When interstitial H atom in the vicinity of the a-La2O3/a-SiO2 interface (at a depth of 4.0 Å in amorphous La2O3 from interface 1, bonded to 1 La + 1 O for q = +1 and to 3 La for q = -1) is calculated with HSE06 (remark: one site in one model; the H stays a proton, with its electrons on the stack's own atoms; a charge may be bound only by the small cell; this method missed its lab check), the isotropic 139La hyperfine parameter at the most spin-polarized atom in charge state 0 is 154.9 MHz.